Compound & Symmetry & System & Functional & Remark & Result \\
\hline
reaction Ru(Me-amd)* + O* → Ru(CH3NC(CH3)NCH2)* + OH* on Ru(0001) & - & Me-amd: N,N'-dimethylacetamidinate & RPBE//rev-vdW-DF2 & this method puts whole depositions too far uphill & reaction energy relative to isolated adsorbed species, without coadsorbate interactions 0.14 eV \\
hexagonal GaN & - & V$_\text{Ga}$–Mn$_\text{Ga}$, net spin 3 μB at charge -2 and 4 μB at charge -3 & DD-r2SCAN & such values missed their lab check & Franck–Condon shift d$_{FC}$ in charge state -2, from the geometry of charge state -3 0.59 eV; S (q = -2, from the q = -3 geometry) 12; effective phonon energy at charge -2, -2/-3 configuration coordinate 43 meV; Franck–Condon shift d$_{FC}$ in charge state -3, from the geometry of charge state -2 0.68 eV; S (q = -3, from the q = -2 geometry) 14; effective phonon energy at charge -3, -2/-3 configuration coordinate 43 meV \\
baddeleyite-type HfO$_2$ & - & H$_\text{i}$–Sr$_\text{Hf}$, net spin 1 μB at charge -2 and 0 μB at charge -3 & r2SCAN & one charge is never the lowest (negative U); the pair isn't bound at some charges; one vibration describes it poorly; the host also self-traps holes; such values missed their lab check & 0 K emission peak width (FWHM) for capture of a VBM hole by the -3 charge state 0.45 eV \\
amorphous phase of In-Ga-Zn-O with 4:2:3 cation stoichiometry & - & In atom (with a share of the trapped electrons; neighbours O at 2.11, 2.18, 2.35, 2.42 and 2.43 Å; nearest metal Ga at 2.90 Å; 1.76 Å from the defect) at an O vacancy (charge 0; the missing O was bonded to 2 In and 1 Ga; nearest metals Ga at 1.6 Å, In at 1.8 Å, In at 1.9 Å, In at 3.1 Å and Ga at 3.3 Å) & HSE06 on r2SCAN geometries & such values missed their lab check, which had only other elements; a learned potential made the glass & C_Q (e²qQ/h) of ¹¹⁵In -230 MHz; quadrupole asymmetry parameter η 0.83 \\
gaseous RuI2(CO)3 & - & name: tricarbonyldiiodoruthenium & PBE0-D3(BJ)//ωB97X-D3(BJ) & not checked against measurements; probably a little low, as the bonds to iodine come out too short & vertical EA 2.54 eV; vertical electron detachment energy of the anion 3.13 eV \\
Na + Cs system (two neutral atoms in free space) & - & lowest electronic state found, relative to the separate atoms & scalar-relativistic CCSD(T) & not checked against measurements; the basis may hold a barely bound electron too tightly & interaction energy at a separation of 0.35 Å 3026.9 eV \\
alpha-cristobalite SiO$_2$ (101) surface, single silanol coverage 4.9 /nm² & - & reaction O-SiH2(NHtBu)* + H2O + H2O → O-SiH2(OH)* + tBuNH2 + H2O (co-reactant's ligand exchange; following O-H* + SiH2(NHtBu)2 → O-SiH2(NHtBu)* + tBuNH2; the grafted Si is bonded to one O of the surface), 1.63 nm² cell & r2SCAN+rVV10 & not checked against measurements & binding energy of both co-adsorbed molecules before reaction, negative if bound -1.26 eV; net reaction energy including product desorption, from separated reactants to separated products -0.13 eV; best-site reaction energy including product desorption, from separated reactants to separated products (best of the sites found) -0.34 eV; reaction energy ΔE, separated reactants → adsorbed products (before desorption) -1.38 eV; energy change on desorption of both gaseous reaction products 1.24 eV \\
4H-SiC & P63mc & F on C's site next to a vacancy of Si, 4H polytype, charge -2, spin 1/2, on the hexagonal site of Si and the quasi-cubic site of C, about C1 symmetry, nucleus: Si with 4 C at 1.83 to 1.91 Å, 1.83 Å from the atom with the most spin & HSE06 & - & local spin population from Voronoi analysis 0.007 electrons; s-orbital spin population in the atom's PAW sphere -0.004 electrons; p-projected spin magnetization within the atom's PAW sphere -0.008 electrons; d-orbital spin population in the atom's PAW sphere 0.010 electrons \\
the reaction CCHCHCHC* → CHCHCHC* + C* on Si-terminated Mo3Si(110) & - & - & rev-vdW-DF2 & not checked against measurements & reaction energy relative to isolated adsorbed species, without coadsorbate interactions 0.72 eV \\
gaseous dmae⁻ & - & singlet, anion of: 2-dimethylaminoethoxyl radical & ωB97X-D3(BJ) & - & Hirshfeld charge per CH$_3$ group -0.02 e; net atomic charge of nitrogen in the Hirshfeld scheme -0.19 e; min. signed Hirshfeld charge on one CH$_2$ unit -0.16 e; most positive CH$_2$ group charge (Hirshfeld) -0.05 e; net atomic charge of oxygen in the Hirshfeld scheme -0.57 e \\
gaseous CF2=C=CF2 & - & name: tetrafluoroallene & PBE0-D3(BJ)//ωB97X-D3(BJ) & this method's mean absolute error is over its lab check's limit & AEA 0.61 eV \\
gaseous SiEt2 & - & name: diethylsilicon & B2GP-PLYP-D3(BJ)//ωB97X-D3(BJ) & - & AEA 0.51 eV \\
amorphous InGaZnO$_4$ with a low mass density of 4.75 g cm⁻³ & - & O atom (of those within 4 Å) whose 1s level changes most at an O vacancy holding one H (charge -1; with two electrons trapped on metals) & HSE06 ΔSCF on r2SCAN geometries & not checked against measurements; a learned potential made the glass; without the cell's charged background, about 0.2 eV higher per unit of positive charge; some sites may ionize in a larger cell; some sites aren't minima in HSE06; some sites include a lasting rearrangement of the glass; most sites are probably less stable than at charge +1 & site-averaged O 1s CLS (24 sites, site BE minus mean O BE in the defect-free film) -0.70 eV; E$_b$(O 1s, lowest of 24 sites) − E$_b$(O 1s, defect-free film mean) -1.50 eV; highest of 24 site-resolved oxygen 1s binding-energy shifts, with the oxygen mean in the defect-free film taken as zero 0.22 eV; O 1s core-level shift (CLS) from the mean O 1s binding energy of the defect-free film, averaged over the 3 sites with 1 Ga and 2 Zn nearest neighbours -0.60 eV; O 1s core-level shift (CLS) from the mean O 1s binding energy of the defect-free film, averaged over the 3 sites with 2 In and 1 Zn nearest neighbours -1.38 eV; O 1s core-level shift (CLS) averaged over the 6 sites with 1 In, 1 Ga and 1 Zn as bonded neighbours, referenced to the mean O binding energy in the defect-free film -0.67 eV \\
amorphous-Al$_2$O$_3$/SnO(001) stack & - & O atom (bonded to 3 Al at 1.84 to 1.88 Å; 6.1 Å into the amorphous Al2O3 from the interface) in a stack & PBEsol ΔSCF on HSE06+D3(BJ) geometries & atoms' shifts narrowly missed their lab check; one small model of the interface; includes this model's interface dipole & ΔBE(O 1s) vs. the SnO interior mean 1.02 eV; O 1s XPS shift (initial-state part, referenced to the average peak position inside the SnO) -0.74 eV; ΔBE(O 1s) from final-state screening (vs. SnO interior average) 1.76 eV \\
the reaction CF3* → CF2* + F* on Ir(111) & - & - & r2SCAN+rVV10//rev-vdW-DF2 & not checked against measurements & reaction energy relative to isolated adsorbed species, without coadsorbate interactions 0.13 eV \\
S on a Ni site at the Σ7 (321)[-111] symmetric tilt grain boundary of CsCl-structured NiAl & - & substituting for Ni 0.1 Å from the boundary plane, one solute atom per 0.92 nm² & r2SCAN & not checked against measurements & solute binding energy relative to a substitutional site in bulk NiAl, negative if bound -1.26 eV \\